DFT results

aqueous [Cu(CH$_{3}$S)(H$_{2}$O)$_{4}$]⁺ ion, square pyramidal, doublet, ligand bound by 1 thiol S; ligand, in any protonation state: methanethiolate by B3LYP-D4/C-PCM with no outer waters -> bond length from Cu to the ligand's thiol S 2.282 Å, shortest Cu–O$_{w}$ bond distance 2.069 Å, largest Cu–O$_{w}$ bond distance 2.280 Å
aqueous [Cu(C$_{2}$H$_{2}$O$_{2}$S)(H$_{2}$O)$_{2}$]⁻ ion, distorted T-shaped, singlet, ligand bound by 1 thiol S; ligand, in any protonation state: thioglycolate by B3LYP-D4/C-PCM with no outer waters -> bond length from Cu to the ligand's thiol S 2.179 Å, shortest Cu–O$_{w}$ bond distance 2.034 Å, largest Cu–O$_{w}$ bond distance 2.286 Å